Calculated properties

At the r2SCAN level, Ag at the Σ19 (331)[1-10] symmetric tilt grain boundary in fcc Cu (substituting for Cu, 0.9 solute atoms per nm²) shows a minimum Ag–Cu separation of 2.46 angstrom, a Bader charge of the Ag solute of -0.10 e and a change in grain boundary normal expansion with respect to the clean boundary of 0.05 angstrom.